First-principles data

At the HSE06 level, intermetallic Ru2In3Pb (Pmna, No. 53) (remark: doubtful: it includes the strain energy of another functional's geometry) shows an energy relative to the Fmmm ordering of 4.963 meV atom⁻¹.

According to HISS, lithium neptunium sulfide (Li3NpS4) (C2/c, No. 15) (remark: doubtful: it includes the strain energy of another functional's geometry) has an energy relative to the Fmmm ordering of 9.792 meV atom⁻¹.

At the HSE06 level, Cs2Ca2H2Cl3F (Cmme) shows an energy relative to the Fmmm ordering of -2.546 meV atom⁻¹.

According to r2SCAN, In2Au4SbBi (Cccm, No. 66) (remark: doubtful: it includes the strain energy of another functional's geometry) has an energy relative to the Fmmm ordering of 11.25 meV atom⁻¹.